## RaSnCl₆ [R3̄]
HSE06 results
computed smallest direct gap: 4.159 eV
shear modulus (Hill average): 7.50 GPa
Young's modulus (Hill average): 19.53 GPa
elastic constant C11: 17.15 GPa
elastic constant C12: 9.70 GPa
elastic constant C13: 15.90 GPa

## Be₂HgZn₂Te₅ [I4̄m2]
TASK results
hole mass (harmonic mean over directions): 0.304 m_e

## NbV₅ [Cmmm]
MACE-MPA-0 (machine-learned potential) results
energy of formation: 0.03 eV/atom

## NdPd₂Sn₂ [I4/mmm], under uniaxial strain of -3% in the [100] direction
PBEsol results
volume: 22.1 Å³/atom

## FeRu₇ [Fm3̄m]
rSCAN results
density of states within about 0.2 eV of the Fermi level: 0.963 states/eV per atom
spin polarisation near the Fermi level: -2.13 %
largest spin moment on one atom: 2.728 μB

## HfTiCoSi2 [I-4m2]
HSE06 results
remark: doubtful: it includes the strain energy of another functional's geometry
energy of formation: -0.25 eV/atom

## Sc₂CI₂ [P3̄m1], (0001) plane strained biaxially by -1.5%
vdW-DF3-opt1 results
volume: 22.0 Å³/atom

## Bi₂O₂Se [I4/mmm], [001], [100] shear strain component = +0.75%
LAK results
energy relative to the unstrained cell: 0.026 meV/atom
shear stress: -0.009 GPa

## LiHg₂TlSe₄ [I4̄2m], fixed LiHg₂TlS₄ cell
HSE06 results
computed smallest direct gap: 1.067 eV

## KRhGeS₄ [Imma]
r²SCAN results
density: 3.838 g/cm³
mean distance to the nearest neighbour: 2.434 Å
lattice constant a: 7.433 Å
lattice constant b: 8.367 Å
lattice constant c: 9.542 Å
mean distance from the K site to its 4 nearest neighbours: 2.827 Å

## Sn₂VSe₄Te₂ [P3m1]
r²SCAN+rVV10 results
density of states within about 0.2 eV of the Fermi level: 0.601 states/eV per atom

## SrZnBiF [P4/nmm], (001) plane strained biaxially by +1.5%
Hartree-Fock results
computed smallest direct gap: 5.217 eV

## Ag₃POS₃ [Cm]
PBEsol results
energy of formation: -0.42 eV/atom

## MgAl2N [P63/mmc]
PBEsol results
volume: 13.4 Å³/atom

## CoNi₂Sn₈ [P1̄]
BEEF-vdW results
energy of formation: -0.01 eV/atom

## LuCuO₃ [Pm3̄m]
r²SCAN results
volume: 10.4 Å³/atom

## V₂Ru₄ZnSi [P4/nmm], (100) plane strained biaxially by +1.5%
PBEsol results
density of states within about 0.4 eV of the Fermi level: 0.354 states/eV per atom
energy relative to the unstrained cell: 7.333 meV/atom
mean in-plane stress, positive in tension: 6.111 GPa

## WIrCu₄ [F4̄3m]
LDA results
lowest optical phonon at the zone centre (negative if imaginary): 103.7 cm⁻¹

## CuZnO2 [I41/amd]
r²SCAN results
volume: 9.6 Å³/atom

## KBaMo₆S₆ [P6̄]
optPBE-vdW results
volume: 21.1 Å³/atom

## Ti₂Al₂C₃ [C2/m]
PBEsol results
density of states within about 0.2 eV of the Fermi level: 0.384 states/eV per atom

## AlVNb₂O₈ [Cm], AFM stacking of FM (001) layers
PBEsol results
volume: 12.1 Å³/atom

## AlIn₂GaP₃Sb [Pm], (001) plane strained biaxially by +0.8%
B3LYP results
computed band gap: 1.49 eV

## Pt₃AgCd₂ [P4/mmm], fixed Pt₃AgZn₂ cell
optB88-vdW results
density of states within about 0.2 eV of the Fermi level: 0.286 states/eV per atom

## Mn₃Co₄Pt [P4̄m2]
MVS results
computed band gap: 0.00 eV

## Zr₃Pd₂NiAl₃ [P6̄2m]
PBEsol results
computed band gap: 0.00 eV

## HfFeCoIn [F4̄3m], fixed TiFeCoIn cell
PBEsol results
computed band gap: 0.00 eV

## PdS₆Br₂ [P1̄], under uniaxial strain of +0.5% in the [001] direction
r²SCAN+rVV10 results
lattice constant a: 4.252 Å
lattice constant b: 7.246 Å
lattice constant c: 7.738 Å
density: 3.582 g/cm³
mean distance to the nearest neighbour: 2.177 Å
shortest distance from S to its first shell of neighbours: 2.041 Å

## Ge₂N₂O [Cmc2₁], under uniaxial strain of -1.5% in the [100] direction
HSE06 results
longest distance from O to its first shell of neighbours: 1.747 Å
mean transverse strain: 0.306 %

## In₂SbTe₃ [P3̄m1]
r²SCAN+rVV10 results
volume: 31.0 Å³/atom

## Co₄Pd₅Ni [P2/m]
EAM (force field) results
remark: without LO-TO splitting
top optical phonon: 258 cm-1

## Mn₂PdAl₃ [P4/mmm], nonmagnetic calculation
MS-PBEl results
density of states within about 0.4 eV of the Fermi level: 1.037 states/eV per atom